* C-on-S substitutional defect in suspended monolayer 2H-WS₂ subjected to 2% equibiaxial tension: DFT-HSE06 (remark: not checked against measurements) formation energy when neutral (from graphite and α-S) 3.94 eV
* ZrCp(NMe2)3 adsorbed on bare Ru(0001), molecularly adsorbed at 0.99 per nm²: vdW-DF2 minimum N-Ru distance between adsorbate N and surface Ru 2.33 Å
* singly charged C₃H₅N₂ cation in the aqueous phase, singlet, protonated at ring N ×2; ligand, in any protonation state: pyrazole: B3LYP-D4/C-PCM with no outer waters harmonic wavenumber of the highest-frequency mode 3569 cm⁻¹
* AlCpI2 adsorbed on Al/Rh-terminated RhAl(110): rev-vdW-DF2 (remark: some starts fell apart, so it may be short-lived) maximum Al–I bond distance in the adsorbate 2.64 Å
* NH₂ on Ir(211), surface cell area 1.09 nm²: r²SCAN+rVV10//rev-vdW-DF2 (remark: at best metastable in rev-vdW-DF2) adsorbate formation energy averaged over the layer, 14.6 nm⁻², with chemical potentials set by NH₃(g) and H₂(g) -0.06 eV
* TiN/AlN/TiN stack in short circuit ((0001)-oriented wurtzite film, Ti-terminated (111) electrodes), 6 cation monolayers, single-domain state, abrupt contacts to rs-TiN strained onto the film: spin-polarized r²SCAN+rVV10 on geometries relaxed without spin (remark: the same calculation in HSE06 missed its lab check; the film is so thin that its interfaces distort its middle; sensitive to spin) n-type SBH (polarization away from the interface) 2.31 eV, electron barrier Φe at the interface with positive bound polarization charge 2.47 eV, φBp at the interface where P points from the electrode into the film 2.63 eV, Schottky barrier for holes ΦBp (P toward the contact) 2.47 eV
* a-InGaZnO (In:Ga:Zn = 3:1:2), In atom (bonded to 6 O; 3.69 Å from the defect) at an O vacancy holding one H (charge +1; as H on metal; the missing O was bonded to 2 In, 1 Ga and 1 Zn; nearest metals Zn at 1.8 Å, In at 2.0 Å, In at 2.1 Å, Ga at 2.8 Å and Ga at 3.5 Å): DFT-r2SCAN (remark: such values missed their lab check, which had only other elements; a learned potential made the glass) ¹¹⁵In quadrupolar coupling constant C_Q 98 MHz, quadrupolar asymmetry 0.20
* amorphous InGaZnO4 of low density (5.53 g/cm³), O atom (bonded to 1 In, 1 Ga and 2 Zn; 3.21 Å from the defect) at an O vacancy holding one H (charge +1; as H on metal; the missing O was bonded to 3 Ga and 1 Zn; nearest metals Ga at 2.1 Å, Zn at 2.2 Å, Ga at 2.4 Å, Ga at 2.5 Å and Ga at 3.1 Å): HSE06 on r²SCAN geometries (remark: such values missed their lab check; a learned potential made the glass; the structure isn't a minimum in HSE06) ¹⁷O quadrupolar coupling constant C_Q 2.10 MHz
* indium gallium oxide (amorphous, 1 In per 2 Ga), O atom (bonded to 2 In and 1 Ga; 3.52 Å from the defect) at an O vacancy (charge 0; the missing O was bonded to 2 In and 1 Ga; nearest metals Ga at 1.6 Å, In at 1.9 Å, In at 2.4 Å, Ga at 3.0 Å and Ga at 3.4 Å): DFT-r2SCAN (remark: not checked against measurements; a learned potential made the glass; with the core hole its sign may differ) O 1s binding energy shift without final-state effects, relative to the O average in the defect-free film -0.49 eV, initial-state O 1s core-level shift (CLS) from the same atom's binding energy in the pristine structure -0.32 eV
* (021) twin grain boundary in monoclinic HfO₂: DFT-HSE06 (remark: not checked against measurements) grain boundary energy per unit area 1.268 J m⁻²
* surface reaction MoO(OH)Br₂(ads) → MoOBr₂(ads) + OH(ads) on Mo/N-terminated β-Mo₂N(001): optB88-vdW//rev-vdW-DF2 (remark: this method puts whole depositions too far uphill) ΔE of reaction with adsorbates at infinite separation 0.87 eV
* amorphous In-Ga-Zn oxide (In:Ga:Zn = 10:1:1), O atom (bonded to 3 In and 1 Zn; 2.91 Å from the defect) at interstitial H (charge -1; as H on metal; nearest metals In at 1.8 Å, In at 2.1 Å, Ga at 2.9 Å, In at 3.6 Å and In at 3.7 Å): LAK on r²SCAN geometries (remark: such values missed their lab check; a learned potential made the glass; usually not the lowest form at this charge) ¹⁷O quadrupolar coupling constant C_Q 1.00 MHz
* monoclinic ZrO₂ (space group P2₁/c), O-O pair (Oᵢ–Oᵢ), charge -2, atom: Zr with 9 O at 2.08 to 2.74 Å, 2.1 Å from the defect: DFT-r2SCAN ground-state q_Bader(Zr) 2.64 e, defect-induced change in the Bader charge on zirconium -0.02 e
* gaseous GeH2(OH2), name: aquadihydridogermanium: r²SCAN-D4//ωB97X-D3(BJ) (remark: not checked against measurements) ionisation energy (vertical) 8.38 eV, AIE 7.64 eV, adiabatic electron affinity EA_ad (anion fragments into a weakly bound complex) 1.16 eV, anion VDE (anion is a weakly bound complex of fragments) 1.73 eV
* monoclinic HfZrO₄ (space group Pc), Pt at the Hf position, total magnetic moment 0 μB for q = -2 and 1 μB for q = -3, metastable configuration at q = -3: DFT-HSE06 (remark: one charge is never the lowest (negative U); the host also self-traps holes; such energies were too low in their lab check) vertical luminescence energy for valence-band hole capture, initial defect charge -3 3.32 eV
* the reaction RhCl(CO)* → RhCl* + CO* on Rh(111) precovered with 3.0 Cl per nm², 1.01 nm² cell: harmonic transition-state theory on optB88-vdW//rev-vdW-DF2 (remark: the same calculation in rev-vdW-DF2 missed its lab check on clean surfaces' barriers; the saddle has no imaginary mode on a rigid slab) log10 of the rate constant of the forward reaction in s⁻¹ at 200 °C 4.5, log10 of the rate constant of the forward reaction in s⁻¹ at 300 °C 5.9, log10 of the rate constant of the forward reaction in s⁻¹ at 400 °C 6.8, log10 of the backward rate constant in site⁻¹ s⁻¹ at 300 °C and unit coverages 10.3
* orthorhombic TiSi₂ (space group Fddd), a shortest, b intermediate, c longest: DFT-r2SCAN (remark: not checked against measurements) unbound Schottky defect formation energy per f.u. 7.53 eV, formation energy of a well-separated antisite pair 5.56 eV, Ti Frenkel pair formation energy for well-separated defects 6.41 eV, Si Frenkel pair formation energy for well-separated defects 4.80 eV
* AlN, As at the Al position, charge -1, spin 1/2, about Cs symmetry, nucleus: As with 2 N at 1.95 Å, part of the defect and with the most spin: r²SCAN on HSE06 geometries (remark: this charge is never the stable one; the isotropic part lacks core polarization; in a test radical the isotropic part was over 25% off the all-electron value) A_iso(⁷⁵As) 148 MHz, ⁷⁵As dipolar hyperfine coupling A_dip (A∥ = A_iso + 2A_dip) 199 MHz
* orthorhombic YSi (space group Cmcm), Y on Si's site paired with one Si vacancy: RPBE (remark: the same calculation in r2SCAN missed its lab check on diffusion in compounds) migration barrier along the a axis 3.25 eV, total activation enthalpy of diffusion along [100], ΔHf + ΔHm, at stoichiometry and 300 °C 8.16 eV, migration barrier along c 2.28 eV, activation energy for diffusion along c (formation + migration), stoichiometric crystal at 300 °C 7.19 eV, Em (∥ c) from the lowest metastable minimum on the path 0.98 eV
* an O vacancy near the interface of amorphous Al2O3 on amorphous InGa3Zn2O8, 1.2 Å into the amorphous Al2O3 from interface 1: HISS (remark: one site in one model; a metastable level in HSE06; includes a wider rearrangement of the stack; the same calculation in HSE06 missed its lab check) thermodynamic charge-state transition energy (+1/0) measured from the valence band top of amorphous InGa₃Zn₂O₈ 3.27 eV
* barium-doped ZrO₂ in the polar Pca2_1 phase, Ba on 3.12% of cation sites with compensating V_O on 1.56% of O sites, (001) film, εxx = εyy = -2%, single SQS cell (Zr₃₁BaO₆₃): r²SCAN+rVV10 (remark: not checked against measurements) average low-frequency dielectric constant at constant strain 23.7, low-frequency dielectric constant along the growth direction at constant strain 27.0, mean electronic dielectric constant 5.04, clamped static relative permittivity along a (long axis) 20.4, low-frequency dielectric constant along [010], clamped cell 23.7, static dielectric constant along the polar c axis at fixed strain 27.0
* indium zinc oxide (amorphous, 1 In per 3 Zn), O atom (bonded to 4 Zn; 3.95 Å from the defect) at an O vacancy (charge +2; the missing O was bonded to 1 In and 3 Zn; nearest metals Zn at 1.7 Å, In at 2.0 Å, Zn at 2.6 Å, Zn at 3.1 Å and Zn at 3.2 Å): DFT-r2SCAN (remark: not checked against measurements; a learned potential made the glass; without the cell's charged background, about 0.2 eV higher per unit of positive charge; with the core hole its sign may differ) O 1s binding energy shift without final-state effects, relative to the O average in the defect-free film 0.30 eV, initial-state O 1s core-level shift (CLS) from the same atom's binding energy in the pristine structure 0.17 eV
* free-standing 1T-HfS₂ monolayer with Nb at the Hf site: dielectric-dependent range-separated hybrid r²SCAN (remark: such values missed their lab check) (+/0) level relative to the valence band maximum 1.47 eV, (+/0) level's depth below the conduction band minimum 1.58 eV, vacuum-aligned ε(+1/0) -6.02 eV, (0/-) level relative to the valence band maximum 2.12 eV, (0/-) level's depth below the conduction band minimum 0.94 eV, vacuum-aligned ε(0/-1) -5.38 eV
* amorphous In-Ga-Zn oxide (In:Ga:Zn = 2:1:1), O atom (bonded to 2 In and 1 Ga; 3.24 Å from the defect) at interstitial H (charge -1; as H on metal; nearest metals Ga at 1.6 Å, Zn at 2.4 Å, In at 2.7 Å, In at 3.3 Å and In at 3.3 Å): DFT-r2SCAN (remark: such values missed their lab check; a learned potential made the glass; usually not the lowest form at this charge) ¹⁷O quadrupolar coupling constant C_Q 4.89 MHz, quadrupolar asymmetry 0.34
* La-doped tetragonal (P42/nmc) ZrO₂ with La on 6.25% of cation sites and compensating vacancies on 1.56% of O sites, relaxed lattice parameters and positions (zero stress), one Zr₃₀La₂O₆₃ SQS, no configurational averaging: DFT-r2SCAN (remark: not checked against measurements) mean electronic dielectric constant 5.01
* interfacial S in the Rh(111)/Ta-TaN(0001) coincidence interface (Ta-terminated TaN, WC structure type), substitution at the most open Rh site, coverage one solute per 1.00 nm², 16 and 13 surface cells matched, relative rotation 13.9°, TaN strained 1.5% and 1.5%: DFT-r2SCAN (remark: not checked against measurements; an idealized interface, with no sites tried inside the TaN) solute segregation energy, referenced to a substitutional site in bulk Rh (negative values favour segregation) -0.43 eV
* gas-phase SiF⁺ production via e⁻ + Si(SiH₃)F → SiF⁺ + SiH₃ + 2e⁻: B2GP-PLYP-D3(BJ)//ωB97X-D3(BJ) (remark: not checked against measurements) thermochemical threshold at 0 K 9.67 eV
* Se–Se pair (neutral atoms, isolated), lowest state identified, spin-unrestricted SCF: scalar-relativistic r²SCAN net number of unpaired electrons at 0.25 Å 2, net number of unpaired electrons at 0.3 Å 0.00, net number of unpaired electrons at 0.35 Å 0.00, net number of unpaired electrons at 0.4 Å 0.00, net number of unpaired electrons at 0.45 Å 0.00, net number of unpaired electrons at 0.5 Å 0.00
* the aqueous cleavage of the Si-Ge bond of SiH(GeH3)(OH)-GeH3 (a cluster model of SiGe) by OH⁻, 3 further explicit waters, etchant at 1 mol/L, associative path: DLPNO-CCSD(T)/CBS//B3LYP-D4 plus ωB97M-V/SMD solvation (remark: this method missed its lab check) ΔG(separated reactants → reactant complex) at 25 °C -19.2 kJ/mol, free energy of TS1 (Si–O formation with H transfer) relative to the isolated reactants at 25 °C 43.4 kJ/mol, Gibbs free energy of the first intermediate (adduct) relative to the separated reactants at 25 °C 2.1 kJ/mol, relative free energy of TS2 at 25 °C (Si-Ge cleavage, separated reactants taken as zero) 12.2 kJ/mol, Gibbs free energy of the second intermediate (bond cleaved, new group on the central atom) relative to the separated reactants at 25 °C -26.6 kJ/mol, Gibbs free energy of TS3 (H transfer) relative to the separated reactants at 25 °C -9.6 kJ/mol
* gas-phase reaction HF + SiH(OSiH3)3 → H2 + SiF(OSiH3)3, second reactant: a molecular model of a hydride; surface modeled: silica: r²SCAN-D4//ωB97X-D3(BJ) (remark: not checked against measurements) H(products) − H(reactants) at 298 K -154.6 kJ/mol
* dipolar dissociation (DD) channel e⁻ + WO(OH) → [OH]⁻ + [WO]⁺ + e⁻ (gas phase): PBE0-D3(BJ)//ωB97X-D3(BJ) (remark: not checked against measurements) thermochemical threshold at 0 K 11.15 eV
* two-atom system of uncharged K and Ir in free space, lowest state identified, atoms colliding head-on, vs. initial relative kinetic energy: scalar-relativistic PBE0 (remark: not checked against measurements) apsis of the collision at 300 eV 0.845 Å, apsis of the collision at 1000 eV 0.617 Å, apsis of the collision at 3000 eV 0.4362 Å